LiOsMoO6 (R3) | DFT-r2SCAN | mass per unit volume 6.47 g cm⁻³ | formation energy with respect to competing phases 61 meV per atom | cohesion energy 5.32 eV per atom | N(EF) 0.19 per eV per atom
Sr2NiNbO6 (I4/mcm) | DFT-r2SCAN | mass per unit volume 5.85 g cm⁻³ | cohesion energy 5.86 eV per atom